First-principles data

monoclinic hafnium dioxide (space group #14), Te on the O site, charge +1, spin 1/2, on the O site with 3 Hf at a mean 2.08 Å, about C1 symmetry, nucleus: Te with 2 O at 2.43 to 2.63 Å and 4 Hf at 2.58 to 2.93 Å, part of the defect and with the most spin by hybrid DFT (HSE06) (remark: this charge is never the stable one; the isotropic part lacks core polarization; in a test radical the isotropic part was over 25% off the all-electron value) → ¹²⁵Te principal hyperfine coupling of smallest magnitude 651 MHz, intermediate-magnitude principal value of the ¹²⁵Te hyperfine tensor 675 MHz, ¹²⁵Te hyperfine coupling, principal component largest in absolute value -1567 MHz